Computed values

Within PET-OMAD-S+D3(BJ) (machine-learned potential), Cs2Pt3S2Se2 [Fmm2, No. 42] is found to have a volume of 25.0 A^3/atom.